Calculated properties

(001) Ti2NbB4 surface (space group Imm2, No. 44) by r2SCAN => surface energy 3.0 J/m²
(301) Tl5Te3 surface (space group I4/mcm, No. 140) by r2SCAN+rVV10 => surface energy 0.4 J/m²